DFT results

When La₃FeSiS₇ [P6₃, No. 173] is calculated with DFT (r2SCAN), the lowest magnon propagation speed is 0.82 km/s.
We ran DFT (r2SCAN) on Ba₂VO₄ [I4/mmm, No. 139] and found that its lowest magnon propagation speed is 0.31 km/s.
We ran DFT (r2SCAN) on Fe₂As₃ [R3̄c, No. 167] and found that its lowest magnon propagation speed is 42 km/s.
When Ca4FeGa3O10 [P21/c] is calculated with DFT (r2SCAN), the lowest magnon propagation speed is 0.17 km/s.
When Cs2SrEuSb2 [P-4m2] is calculated with r2SCAN+U, the lowest magnon propagation speed is 0.22 km/s.
We ran DFT (r2SCAN) on Mg₁₄NiCrO₁₆ [Pmmm, No. 47] and found that its lowest magnon propagation speed is 0.22 km/s.
When Sr₃MgRu₂O₉ [P2₁/c, No. 14] is calculated with DFT (r2SCAN), the lowest magnon propagation speed is 16 km/s.
When TlFeSe₂ [C2/m, No. 12] is calculated with DFT (r2SCAN), the lowest magnon propagation speed is 7.3 km/s.
We ran DFT (r2SCAN) on ScCoGe [P4/nmm] (remark: The state that began with all its spins parallel has lost its moments, and lies 23 meV per spin above this order in r2SCAN, which is far less than parallel spins do in the model. So its spins don't follow the model, and none of these values can be relied on) and found that its lowest magnon propagation speed is 110 km/s.
When Zr₂Co₂In [P4/mbm, No. 127] is calculated with DFT (r2SCAN), the lowest magnon propagation speed is 44 km/s.
When Cu2V2O7 [C2/c] is calculated with DFT (r2SCAN), the lowest magnon propagation speed is 3.8 km/s.
When Y₂Fe₂Si₂B [C2/m, No. 12] is calculated with DFT (r2SCAN) (remark: The state that began with all its spins parallel has lost its moments, and lies 29 meV per spin above this order in r2SCAN, which is far less than parallel spins do in the model. So its spins don't follow the model, and none of these values can be relied on), the lowest magnon propagation speed is 93 km/s.
We ran DFT (r2SCAN) on Mg14ZnFeO16 [P4/mmm] and found that its lowest magnon propagation speed is 0.61 km/s.
When VTc2O9 [Cmc21] is calculated with DFT (r2SCAN), the lowest magnon propagation speed is 0.51 km/s.
When NiAs-type VP is calculated with DFT (r2SCAN), the lowest magnon propagation speed is 56 km/s.
We ran DFT (r2SCAN) on La₂Mg₄FeRh [Amm2, No. 38] and found that its lowest magnon propagation speed is 13 km/s.